Computed values

Calculations on hexagonal AlB2 in P6/mmm with PBEsol+SOC yield an energy of formation of -0.07 eV per atom. Experimentally, AlB2 (P6/mmm) has a formation enthalpy of -16 kcal/mol (298 K).
Calculations on Y3ZrIr2Rh2 in P4mm (2 + 2 superlattice) with optB88-vdW (remark: doubtful: it includes the strain energy of another functional's geometry) yield an energy of formation of -0.92 eV per atom.